DFT (r2SCAN) predicts that ordered Cd<sub>0.25</sub>Hg<sub>0.75</sub>Te (space group Amm2) has a mixing energy relative to CdTe and HgTe in the P42/mnm structure of 3.624 meV atom⁻¹.